{"formula": "hexagonal Mg5Au4", "sg": "P63/mcm", "xc": "r2SCAN", "(ρλ)_max (worst transport axis) [×10⁻¹⁶ Ω m²]": 16.3}